trigonal MoSi$_3$C$_4$ (space group No. 156)
functional: PBE
remark: doubtful: the average over energy may be far from the value at the Fermi level itself, and can even change the other way
density of states within about 0.4 eV of the Fermi energy: 0.229 states/eV per atom

trigonal Ge$_2$SbAlTe$_5$ (space group No. 156)
functional: rVV10
volume: 30.4 Å³/atom

rhombohedral Pb$_3$Zn$_2$S$_3$Se$_2$ (space group No. 160), cell parameters taken from Cd$_3$Zn$_2$S$_3$Se$_2$
functional: LDA
remark: doubtful: a control may not isolate what it is meant to, or may not be quite as described
directionally averaged hole effective mass (harmonic mean): 0.626 m0

ScGaGeSiO7 (space group P1), -3% biaxial strain in the (001) plane, other dimensions held
functional: r2SCAN+D3(BJ)-ATM
directionally averaged hole effective mass (harmonic mean): 1.692 m0